{"compound": "tetragonal AuPd2Pt", "space_group": "P4/mmm, no. 123", "method": "EAM (force field)", "remark": "without LO-TO splitting", "highest zone-center phonon frequency [cm-1]": 189}
{"compound": "triclinic TiHf2Se3S3", "space_group": "P1, no. 1", "system": "P = 1.5 GPa", "method": "rVV10", "remark": "without LO-TO splitting", "highest zone-center phonon frequency [cm-1]": 310}